Simulation summary

Within EAM (force field), Fe2Co2Cu5Au3 (Cm) is found to have a bulk modulus B0 of 122 GPa.

Within PBEsol, SnNa2MgS4 (No. 111) (on the lattice of MgAg2SnS4) (remark: doubtful: two programs disagree under PBEsol) is found to have a hole effective mass (harmonic mean over directions) of 1.740 m_e.

FeBa4 (No. 221) was studied in PBEsol, where its magnetic moment per atom equals 0.4 μB/atom.

SnK2As2 (No. 72) (-0.8% uniaxial strain along [010]) was studied in SCAN, where its calculated min. direct gap equals 1.374 eV.

Within PBEsol, Co2TiHfB6 (No. 12) is found to have a cell volume per atom of 9 Å³ per atom.

Within revTPSS, PtCu3Al6 (P3m1) (+2.4% biaxial strain in the (0001) plane, other dimensions held) is found to have an average DOS within approximately ±0.2 eV of the Fermi level of 0.289 states/eV per atom.

Within r2SCAN+rVV10, HfLaNO2 (No. 51) (at 7.5 GPa) is found to have an effective mass of electrons of 0.52 m_e.

Zr2Hf2O (No. 123) was studied in LDA, where its cell volume per atom equals 17 Å³ per atom.

rock-salt caesium chloride (No. 225) was studied in HSE06@PBE, where its calculated Eg equals 6.3 eV. In the lab, CsCl (Pm-3m) shows a band gap of 8.3 eV.

W2BaO4 (No. 141) was studied in r2SCAN, where its ΔEf equals -1.6 eV per atom.

Within HSE06, MoPbBa2O6 (No. 87) is found to have a ρ_calc of 7.031 g/cm^3, a mean distance to the closest neighbouring atom of 2.132 Å, a cell parameter a of 6.029 Å, a unit-cell edge length c of 8.756 Å and a mean Pb-site bond distance (CN = 6) of 2.474 Å.

Within MACE-MPA-0 (machine-learned potential), YO2 (Fm-3m) is found to have a ΔEf of -2.9 eV per atom.

orthorhombic KCNS (+3% uniaxial strain along [100]) was studied in PBEsol, where its calculated Eg equals 4.0 eV.

Within PBEsol+SOC, K2MnCl4Br2 (I4/mmm) is found to have a maximum spin magnetic moment on a single atom of 2.878 μ_B and a largest magnitude of the atomic orbital moment μL of 0.005 μ_B.

Ti2WTa3C6 (No. 164) was studied in sX-LDA, where its calculated Eg equals 0.0 eV.

Al4Ga2N3As3 (No. 156) (+0.8% uniaxial strain along [1-100]) was studied in PBEsol, where its avg. transverse strain εT equals -0.235 %.

Within HSE06, AuNb (No. 123) (-1% biaxial strain in the (001) plane) is found to have a calculated Eg of 0.0 eV.

indium(II) selenide (No. 139) was studied in LDA, where its average DOS within approximately ±0.2 eV of the Fermi level equals 0.166 states/eV per atom and its avg. Fermi velocity vF equals 5.334 10⁵ m/s.

NaAu3ZrTe4 (Imm2) was studied in vdW-DF3-opt2, where its ΔEf equals -0.4 eV per atom.

Within r2SCAN, molybdenum monoboride (No. 141) (-1.5% uniaxial strain along [001]) is found to have an average DOS within approximately ±0.2 eV of the Fermi level of 0.311 states/eV per atom, a strain-induced change in total energy of 3.761 meV atom⁻¹ and a uniaxial stress (+ tensile, − compressive) of -7.518 GPa.

RuCs2F6 (No. 164) was studied in LDA, where its maximum spin magnetic moment on a single atom equals 1.107 μ_B.

Cs2TeCl4Br2 (No. 139) was studied in r2SCAN, where its cell volume per atom equals 34 Å³ per atom.

Within MGGAC, Rh2NpGe2 (No. 139) is found to have a calculated Eg of 0.0 eV.

Within MACE-MPA-0 (machine-learned potential), CuCdO2 (No. 122) is found to have a single-crystal elastic constant C11 of 103.9 GPa, a single-crystal elastic constant C12 of 109.8 GPa, a single-crystal elastic constant C13 of 106.9 GPa, a single-crystal elastic constant C33 of 133.6 GPa and a single-crystal elastic constant C44 of 33.76 GPa.